First-principles data

According to PBEsol, La6LuScO2 (lanthanum lutetium scandium oxide) (space group No. 225) (ε_biax = +0.5% in the (001) plane) has a lowest optical phonon at the zone centre (negative if imaginary) of 48.44 cm⁻¹.

At the PBEsol level, Mo2RhPt (space group Pmmm) shows a lowest optical phonon at the zone centre (negative if imaginary) of 116.5 cm⁻¹.

According to r2SCAN, GaSnO3 (gallium tin oxide) (space group No. 162) has a lowest optical phonon at the zone centre (negative if imaginary) of 113.3 cm⁻¹, a mean lattice thermal conductivity at 300 K of 30.46 W/(m K), a lattice thermal conductivity across the c axis at 300 K of 37.12 W/(m K) and a mean lattice thermal conductivity at 300 K with a single isotope of each element of 31.38 W/(m K).

According to HSE06, intermetallic Mo4W5 (space group No. 164) has a lowest optical phonon at the zone centre (negative if imaginary) of 125.8 cm⁻¹.